Computed values

* GaN, Be_Ga-F_i complex: hybrid DFT (HSE06) (remark: Be_Ga–F_i can rearrange into a lower defect) transition level above valence band (0/-1) 1.61 eV, transition level below conduction band (0/-1) 1.59 eV, transition level above valence band (-1/-2) 2.19 eV, transition level below conduction band (-1/-2) 1.00 eV
* monoclinic SrNb2O6, W_Nb, crystallographic site 4e, x/a = 0.01, y/b = 0.53, z/c = 0.14: r2SCAN with HSE06 band edges (remark: further charges may be stable) unpaired electrons (charge +1) 0.00, unpaired electrons (charge 0) 1
* Ba2BiIrO6 [P-1]: DFT (r2SCAN) formation energy -1.90 eV per atom
* Y4C5 [Pbam], dilute B_C: DFT (r2SCAN) (remark: with a chemical potential of -0.58 eV for the replaced atom) heat of solution from its element -0.54 eV